Computed values

crystal, symmetry, experiment, method, enthalpy of formation [eV per atom]
C1 Si3, "P-4m2, no. 115", -, DFT (r2SCAN), 0.26
O2 Sn1, "C2/m, no. 12", O2 Sn1 (P42/mnm): formation enthalpy -137.8 kcal/mol (crystalline oxide), DFT (r2SCAN), -1.83
TaRe2B, I-4, -, DFT (r2SCAN), -0.29
As1 C1 F7 O1, "P1, no. 1", -, r2SCAN+rVV10, -2.04
Sn3 Te6 Y2, "C2/m, no. 12", -, r2SCAN+rVV10, -0.88
AcCrO3, Pm-3m, -, DFT (r2SCAN), -3.19
B1 N1 Sc3, "Imm2, no. 44", -, DFT (r2SCAN), -0.92
Al2 La2 O7 Ra1, "I4/mmm, no. 139", -, hybrid DFT (HSE06), -3.21
Mo1 Se2, "P-6m2, no. 187", "Mo1 Se2 (P63/mmc): formation enthalpy -234.4 kJ/mol (298 K, fluorine combustion calorimetry)", r2SCAN+rVV10, -0.75
Ba2 Li1 N1 O4 U1, "P4/mmm, no. 123", -, DFT (r2SCAN), -2.68
Ga1 Ir1 Sc1, "Cmcm, no. 63", -, DFT (r2SCAN), -0.88
cubic ZnIn2S4, Fd-3m, -, r2SCAN+rVV10, -0.84
C2 F1 Ga1 Mg1 N4, "P-1, no. 2", -, r2SCANh, -0.80
Hf1 N4 Pa2 Sn1, "P4/mmm, no. 123", -, DFT (r2SCAN), -1.47
Ge3 Nd1 Rh1, "I4mm, no. 107", -, DFT (r2SCAN), -0.73
Ba1 Li1 O12 Si4 V2, "C2/m, no. 12", -, r2SCAN+U, -2.89
Ga2 Ge2 Ir2 Os1 Zn1, "P-4n2, no. 118", -, DFT (r2SCAN), -0.25
Ba4 Mn3 O10, "Cmce, no. 64", -, r2SCAN+U, -2.61
Lu1 N2 Re1, "I-42d, no. 122", -, DFT (r2SCAN), -0.50
Bi1 K1 Na1 Tl1, "F-43m, no. 216", -, r2SCAN+rVV10, -0.33
Cs1 Ge1 Lu1 O4, "Pna21, no. 33", -, r2SCANh, -2.56
B1 F4 K1 Xe2, "I-4, no. 82", -, r2SCAN+rVV10, -2.42
Cd1 Cu2 O4 Pt1, "C2/m, no. 12", -, r2SCAN+rVV10, -0.79
Li3 Nd2 Se2 Te12, "P-4m2, no. 115", -, vdW-DF3-opt2, -0.67